With r2SCAN+U, we obtain for FeMoNbO6 (P42nm) an energy separation to the next valence band of the same spin of 0.00 eV.
With r2SCAN+U, we obtain for V2O(BO3) (P21/c) a single-crystal elastic constant C46 of 9.7 GPa.
With r²SCAN, we obtain for ordered TiMnIrGa0.5Al0.5 (C222) a ∂Eg/∂p of -3.5 meV/GPa, a calculated volume deformation potential of the band gap aV of 0.59 eV, a calculated change in the smallest direct energy gap per unit volumetric strain of 1.09 eV, a logarithmic volume derivative of the magnetic moment of 0.81 and a B of 168 GPa.
Calculations on Br6Li5Na (C2/m) with r²SCAN yield a nearest-neighbour Li–Br distance of 2.68 Å and a nearest-neighbour Na–Br distance of 2.87 Å.
With r²SCAN, we obtain for AsCrTe (P213) a ΔHf of -0.34 eV/atom.
Calculations on Cu2Pd7Zn2 (C2/m) with r²SCAN yield a L* value of 82, a redness (a*) of 0.00, a CIELAB b* (+ yellow, − blue) of 3 and a C*ab of 3.
Calculations on O9Rb2Si3Th (P63/m) with r²SCAN yield a Si 3p orbital occupancy per atom of 0.9, an occupied Si 3p band centre relative to the VBM of -3.95 eV, an O 2p orbital occupancy per atom of 5.1 and an occupied O 2p band centre relative to the VBM of -2.15 eV.
Calculations on Cu3Fe2(SeO3)6 (P21/c) with r2SCAN+U yield a single-crystal elastic constant C44 of 46.4 GPa, a single-crystal elastic constant C55 of 35.8 GPa, a single-crystal elastic constant C66 of 26.6 GPa, a single-crystal elastic constant C15 of 8.8 GPa, a single-crystal elastic constant C25 of 0.1 GPa and a single-crystal elastic constant C35 of 6.6 GPa.